Calculated properties

1. zinc-blende GaAs (F-43m), Si on As's site next to a vacancy of Ga, charge -1, spin 1/2, about Cs symmetry, nucleus: As with 3 Ga at 2.42 to 2.46 Å, 3.74 Å from the atom with the most spin, mean of 2 alike: HSE06 (remark: this charge is never the stable one) quadrupole coupling eQVzz/h of ⁷⁵As -44.9 MHz, field-gradient asymmetry η 0.20, net spin on the atom (in its Voronoi cell) 0.034 electrons, net s spin on the atom (in its PAW sphere) 0.005 electrons, net p spin on the atom (in its PAW sphere) 0.015 electrons, net d spin on the atom (in its PAW sphere) 0.001 electrons